Computed values

At the HSE06 level, an O vacancy near the SiO2/4H-SiC(11-20) interface (site in the amorphous SiO2 film, 3.9 Å off interface 1, CN = 2 (Si)) (remark: one site in one model; one charge is only metastable; this method missed its lab check; includes rebonding) shows a vertical +1 → 0 trap level referenced to the VBM of 4H-SiC of 3.41 eV, an ionic relaxation energy in charge state 0 after a vertical transition from charge state +1 of 4.86 eV and an offset ΔQ of the potential energy minima in the configuration coordinate diagram, +1/0 of 10.1 amu^½ Å.